Simulation summary

At the r2SCAN level, silicon-doped GaAlAs2 (P-4m2) with [Si_As] = 1.4×10²¹ cm⁻³ (6.25% of that sublattice) (ordered alloy, neutral dopants in a periodic supercell, undoped r2SCAN lattice parameters, without SOC) (remark: the same calculation in HSE06 missed its lab check) shows a computed band gap change of the undoped host at the same hole concentration in a jellium background of 0.026 eV, an optical band gap widening (undoped host, same hole concentration, jellium background) of 0.409 eV, a m*_opt (undoped host + jellium, same hole concentration) of 0.514 m_e and an unscreened plasma energy of the undoped host at the same hole concentration with a jellium background of 1.92 eV.
At the LAK on r²SCAN geometries level, Si3Ge (space group P-4m2) in which Tl replaces 2.08% of the Si atoms (7.5×10²⁰ cm⁻³) (ordered alloy, neutral dopant supercell, mm2 site bonded to 2 Si and 2 Ge, cell not relaxed after doping (undoped r2SCAN lattice), no spin-orbit) (remark: the same calculation in HSE06 missed its lab check; another form is close in energy, and other methods may prefer it) shows a computed band gap change of the undoped host at the same hole concentration in a jellium background of 0.015 eV, a m*_opt (undoped host + jellium, same hole concentration) of 0.360 m_e and an unscreened plasma energy of the undoped host at the same hole concentration with a jellium background of 1.70 eV.
According to TASK on r²SCAN geometries, GaAlAs2 (P-4m2) with Se on 3.12% of the As sites (6.8×10²⁰ cm⁻³) (ordered alloy, periodic array of neutral dopants, at the undoped r2SCAN lattice, no spin-orbit coupling) (remark: the same calculation in HSE06 missed its lab check) has a computed carrier-induced bandgap shift at matched electron density (undoped host, uniform neutralising background) of -0.017 eV.
At the TASK on r²SCAN+rVV10 geometries level, 2H-MoSe2 (P63/mmc) substitutionally doped with antimony to 6.7×10²⁰ cm⁻³ (2.08% of the selenium sites) (periodically doped bulk layered solid, neutral dopants, cell held at the pristine r2SCAN+rVV10 size and shape, no spin-orbit interaction) (remark: the same calculation in HSE06 missed its lab check) shows a computed band gap change of the undoped host at the same hole concentration in a jellium background of 0.006 eV.
According to HSE06 on r²SCAN+rVV10 geometries, Br-doped HfS2 (P3̅m1), 2.08% Br_S, 6.2×10²⁰ cm⁻³ (periodically doped bulk layered solid, neutral dopants, cell held at the pristine r2SCAN+rVV10 size and shape, no spin-orbit interaction) (remark: this method missed its lab check) has a computed carrier-induced bandgap shift at matched electron density (undoped host, uniform neutralising background) of -0.010 eV, an optical mass of the pristine host at the same free-electron density with compensating jellium of 0.653 m_e and an unscreened plasma energy ħω_p of the undoped host at the same electron density in jellium of 1.14 eV.
According to LAK on r²SCAN geometries, BP (space group F-43m) doped with 6.7×10²⁰ cm⁻³ C occupying 1.56% of the P sublattice (periodic neutral impurities, r2SCAN lattice of the undoped host, spin-orbit coupling neglected) (remark: the same calculation in HSE06 missed its lab check) has a computed band gap change of the undoped host at the same hole concentration in a jellium background of 0.010 eV, a m*_opt (undoped host + jellium, same hole concentration) of 0.399 m_e and an unscreened plasma energy of the undoped host at the same hole concentration with a jellium background of 1.52 eV.
According to LAK on r²SCAN geometries, InSb (space group F-43m) doped with 2.3×10²⁰ cm⁻³ Ge occupying 1.56% of the Sb sublattice (periodic doping, neutral charge state, lattice vectors held at pristine r2SCAN+rVV10 values, SOC off) (remark: the same calculation in HSE06 missed its lab check) has a computed band gap change of the undoped host at the same hole concentration in a jellium background of -0.001 eV, an optical band gap widening (undoped host, same hole concentration, jellium background) of 0.268 eV, a m*_opt (undoped host + jellium, same hole concentration) of 0.371 m_e and an unscreened plasma energy of the undoped host at the same hole concentration with a jellium background of 0.915 eV.
At the TASK on r²SCAN geometries level, the F-43m phase of BP with C-for-P substitution at 3.12% of the P positions (doping level 1.3×10²¹ cm⁻³) (periodic neutral impurities, r2SCAN lattice of the undoped host, spin-orbit coupling neglected) (remark: the same calculation in HSE06 missed its lab check) shows a computed band gap change of the undoped host at the same hole concentration in a jellium background of 0.020 eV, a m*_opt (undoped host + jellium, same hole concentration) of 0.374 m_e and an unscreened plasma energy of the undoped host at the same hole concentration with a jellium background of 2.22 eV.